According to r2SCAN, Sr4CaMn2O6S2 (#115) has a spin polarisation of current of 100 %.

According to r2SCAN, the Hf-Ni-Cu-Zn compound HfNiCuZn (#216) has an electrons per atom (filled shells, Hf 5d) of 3.6, a band centre from the Fermi level (filled shells, Hf 5d) of -2.64 eV, an electrons per atom (filled shells, Ni 3d) of 8.9, a band centre from the Fermi level (filled shells, Ni 3d) of -1.97 eV, an electrons per atom (filled shells, Cu 3d) of 9.7 and a band centre from the Fermi level (filled shells, Cu 3d) of -3.67 eV.

At the r²SCAN+rVV10 level, lanthanum platinum telluride (La2Pt2Te) (#139) shows an interband ε2 (0.5 eV) of 1.4, an interband ε2 (0.75 eV) of 9.4, an interband ε2 (1 eV) of 21, an interband ε2 (1.25 eV) of 19, an interband ε2 (1.5 eV) of 15 and an interband ε2 (2 eV) of 14.

At the r2SCAN level, tungsten chromium phosphide (WCrP2) (#44) shows a states at Fermi level with spin-orbit coupling of 0.29 per eV per atom and a cohesive energy with spin-orbit coupling of 4.87 eV/atom.